SiMe3(NEt2) adsorbed on α-cristobalite SiO2(101) with 2.4 OSiMe3 and 2.4 OH per nm², coverage 0.61 per nm², intact by RPBE-D3//r2SCAN+rVV10 (remark: not checked against measurements; one of several forms of this termination) => adsorption energy (negative if bound) -0.60 eV